First-principles data

Crystal; Symmetry; System; Method; Remark; Result
gaseous Ge(OH)(acac); -; name: (acetylacetonato)(hydroxo)germanium; ωB97M-V//ωB97X-D3(BJ); -; "change in the cation's energy on relaxing from the neutral's geometry -0.79 eV; change in the anion's energy on relaxing from the neutral's geometry -0.51 eV"
amorphous In-Zn-O with In:Zn = 1:1; -; 36 Zn atoms, defect-free, melt-quenched sample 1; r2SCAN; "such values missed their lab check; a learned potential made the glass"; "mean size of the quadrupole coupling C_Q of ⁶⁷Zn (over all) 22.6 MHz; mean size of the quadrupole coupling C_Q of ⁶⁷Zn (over the 33 bonded to 4 O) 22.5 MHz; mean size of the quadrupole coupling C_Q of ⁶⁷Zn (over the 3 bonded to 5 O) 23.0 MHz"
gaseous InH2F; -; -; HSE06-D3(BJ)//r2SCAN+rVV10; only r2SCAN+rVV10 has a lab check's verdict; dimerisation energy (per dimer, negative if bound) -1.95 eV
Si–O bond scission in adsorbed SiO on Ru(0001) with a Si precoverage of 15.7 × 10^14 cm⁻²; -; periodic surface cell of 1.02 square nanometres; RPBE//rev-vdW-DF2; "the layer is metastable; a lower path, on which other bonds change too, may exist; no saddle was found on the path"; "energy of the proposed path's top above the adsorbed reactant 0.83 eV; energy of the proposed path's top above the separately adsorbed products 0.57 eV; energy of the proposed path's top relative to the gas-phase reactant -1.22 eV; energy of the proposed path's top less that on the clean surface, both relative to the gas 0.22 eV"
Mo(NtBu)2(NMe2)2 adsorbed on Si(100)-(2×1), with one H on each dimer atom; -; adsorbed without dissociation, 0.42/nm²; r2SCAN+rVV10; -; shortest nonbonded distance from adsorbate C to surface H 2.81 Å
wurtzite GaN with Zn on 25% of the cation sites and Zr on 25% of the cation sites; -; stress-free, one quasi-random Ga24Zn12Zr12N48 cell; HSE06; this method missed its lab check; computed band gap (counting any defect levels) 2.6 eV
MeSO3H adsorbed on β-Si3N4(0001) with 6.0 F and 6.0 NH per nm²; -; coverage 0.67 per nm², intact; r2SCAN+rVV10; not checked against measurements; adsorption energy (negative if bound) -0.73 eV
clean (110) surface of molybdenum in comparison with amorphous SiO2 bearing 4.1 OH per square nanometer; -; "initial uptake of tricarbonyl(cycloheptatriene)molybdenum after the inhibitor aniline (100 Pa; a full layer wherever it stays), partial pressure of the precursor: 10 Pa"; transition-state theory on r2SCAN+rVV10 (no better than guessing on published processes); "this method missed its lab check on sticking probabilities; first steps on ideal surfaces, not a film's selectivity; one patch of a glass that a learned potential made; the limits are for a further step that takes 1 s or no time; the slab has a lower form; this approach missed its lab check on selectivity; uptake on Mo(110) is rough; uptake on SiO2 may be too low"; "lower limit of log10 of the uptake rate on Mo(110) over that on SiO2 (250 °C) -13.2; lower limit of log10 of the uptake rate on Mo(110) over that on SiO2 (350 °C) -11.8; upper limit of log10 of the uptake rate on Mo(110) over that on SiO2 (250 °C) -10.5; upper limit of log10 of the uptake rate on Mo(110) over that on SiO2 (350 °C) -7.5"
Mo; Im-3m, #229; Al randomly substituted for Mo, 3.0 defects per 100 lattice sites; PBEsol; -; "shortest distance from Al to the nearest Al 2.74 Å; shortest distance from Al to the nearest Mo 2.71 Å; shortest distance from Mo to the nearest Mo 2.64 Å"
adsorbed Rh(PF3)4 on Rh(111); -; -; optB88-vdW//rev-vdW-DF2; "the same calculation in rev-vdW-DF2 missed its lab check; some starts fell apart, so it may be short-lived"; formation energy (against Rh(s), HF(g), PH3(g) and H2(g)) -10.00 eV
gas-phase dissociative electron attachment e⁻ + ScCl2(NEtMe) → ScCl2 + NEtMe⁻; -; -; ωB97M-V//ωB97X-D3(BJ); not checked against measurements; thermochemical threshold energy at 0 K 3.21 eV
1:1 reaction of aqueous [TiO(OH)4]²⁻ with dissolved H4SiO4 yielding [Ti(H3SiO4)(OH)5]²⁻; -; ligand, in any protonation state: silicate; LC-ωPBE-D3(BJ)/SMD//B3LYP-D4 with no outer waters; not checked against measurements, and ωB97M-V/SMD's mean absolute error on binding constants is 8.1 log units; log10 of the equilibrium constant at 25 °C 2.4
gaseous TaFCl⁻; -; triplet, anion of: chlorofluorotantalum; B2GP-PLYP-D3(BJ)//ωB97X-D3(BJ); "the singlet is spin-contaminated, so the true gap is probably about twice this; a ground state's spin is unsure"; electronic energy of the singlet relative to the triplet 0.21 eV
amorphous InGaZnO4 of low density (5.24 g/cm³); -; "O atom (bonded to 1 In and 3 Zn; to 2 In and 1 Zn without the defect; 2.52 Å from the defect) at an O vacancy (charge +2; the missing O was bonded to 1 Ga and 2 Zn; nearest metals Zn at 2.1 Å, Zn at 3.1 Å, Zn at 3.3 Å, Zn at 3.4 Å and In at 3.4 Å)"; r2SCAN; "not checked against measurements; a learned potential made the glass; includes a lasting rearrangement of the glass; without the cell's charged background, about 0.2 eV higher per unit of positive charge; with the core hole its sign may differ"; "initial-state O 1s binding-energy shift (relative to its element's mean in the defect-free film) 0.94 eV; initial-state O 1s binding-energy shift (relative to the same atom without the defect) 1.12 eV"
In-Ga-Zn oxide (amorphous, 3:1:1 metal atomic ratio); -; "O atom (bonded to 2 In and 1 Ga; 2.91 Å from the defect) at an O vacancy holding two H (charge 0; as two H on metals; the missing O was bonded to 2 In and 2 Zn; nearest metals Zn at 1.9 Å, In at 2.2 Å, Zn at 2.5 Å, In at 2.5 Å and Zn at 3.0 Å)"; r2SCAN; "not checked against measurements; a learned potential made the glass; with the core hole its sign may differ"; "initial-state O 1s binding-energy shift (relative to its element's mean in the defect-free film) 0.09 eV; initial-state O 1s binding-energy shift (relative to the same atom without the defect) 0.12 eV"
TiN(111) covered by 2/3 ML O + 1/3 ML OH, both on the N sites that continue the bulk lattice; -; O atom (bonded to 3 Ti of the surface) of adsorbed atomic O, at a coverage of 1.08/nm²; PBEsol ΔSCF on r2SCAN+rVV10 geometries; "its lab check passed, but had no case like this; an idealized termination; a bond of the surface opens"; core-level O 1s binding energy (from the Fermi level, calibrated to one measured line) 530.75 eV
aqueous conversion of [ZrF2(OH)2(H2O)2] (distorted octahedral, singlet) to [ZrF2(OH)2(H2O)3] (pentagonal bipyramidal, singlet); -; stoichiometry completed with H₂O(l); LC-ωPBE-D3(BJ)/SMD//B3LYP-D4 with no outer waters; not checked against measurements; standard Gibbs energy change at 25 °C 31.0 kJ/mol
fluorinated anatase TiO2(101), with 10.3 F per nm²; -; reaction Ti* + 4 F* + 2 CH4(g) → Ti vacancy + TiF2(CH3)2(g) + 2 HF(g) at a top Ti atom (originally bonded to 4 O and 2 F), in-plane supercell area: 1.16 nm2; RPBE//r2SCAN+rVV10; r2SCAN+rVV10 missed its lab check on which materials etch; overall reaction energy per atom removed 5.49 eV
amorphous-phase Ga2O3; -; "O atom (bonded to 4 Ga; 3.37 Å from the defect) at interstitial H (charge +1; as a hydroxyl; nearest metals Ga at 2.4 Å, Ga at 2.5 Å, Ga at 3.0 Å, Ga at 3.3 Å and Ga at 3.4 Å)"; r2SCAN; "not checked against measurements; a learned potential made the glass; without the cell's charged background, about 0.2 eV higher per unit of positive charge; with the core hole its sign may differ"; "initial-state O 1s binding-energy shift (relative to its element's mean in the defect-free film) 0.34 eV; initial-state O 1s binding-energy shift (relative to the same atom without the defect) 0.52 eV"
SiCl4 adsorbed on Si0.5Ge0.5(100) with OH on the Si and H on the Ge of each dimer, on alternate sides of the row; -; adsorbed without dissociation, 0.82/nm²; ωB97M-V//r2SCAN+rVV10; "not checked against measurements; one random arrangement of the alloy"; adsorption energy (negative if bound) -0.40 eV
gaseous ZnEt(OtBu); -; name: (tert-butoxo)(ethyl)zinc; B2GP-PLYP-D3(BJ)//ωB97X-D3(BJ); "not checked against measurements; the ion is at best metastable"; "adiabatic electron affinity -0.17 eV; anion vertical detachment energy 0.74 eV"
Ni(cyclo[CCHCHCHCH])(CH2CHCH2) adsorbed on Ni/Si-terminated NiSi(111); -; -; r2SCAN+rVV10//rev-vdW-DF2; the same calculation in rev-vdW-DF2 missed its lab check; formation energy (against Ni(s), CH4(g) and H2(g)) 8.03 eV
SrTiO3 in the perovskite structure with 1 Mg and 2 La substituting for Ti and Sr, respectively, per 4 f.u.; -; most favorable arrangement found, cell and ions relaxed, space group P1, pseudo-cubic axes with a ≤ b ≤ c, monodomain fixed-strain response at 0 K; r2SCAN+rVV10 with PBEsol's Born charges and ε∞; "this method missed its lab check; the cell is polar, so this may be a frozen ferroelectric's response; omits the quantum motion that keeps real SrTiO3 non-polar"; "permittivity between fields of ±1 MV/cm (along c) 116; polarization induced by 1 MV/cm (along c, in the stiffer sense) 9.65 μC/cm²; energy density stored at 1 MV/cm (along c, in the stiffer sense) 4.28 J/cm³; polarization induced by 1 MV/cm (along c, in the softer sense) 10.72 μC/cm²; energy density stored at 1 MV/cm (along c, in the softer sense) 5.55 J/cm³"
SiH2(NHtBu)2 adsorbed on hydroxylated monoclinic HfO2(-111), with 2.3 terminal OH, 2.3 bridging OH and 2.3 H2O per nm²; -; adsorbed without dissociation, 0.76/nm²; HSE06-D3//r2SCAN+rVV10; not checked against measurements; adsorption energy (negative if bound) -1.37 eV